1. Ge7C (C2/m), V_Ge[0] (site 1 of 5), C-rich environment, 32 atoms per supercell: LDA (remark: doubtful: it includes the strain energy of another functional's geometry) defect formation energy 2.45 eV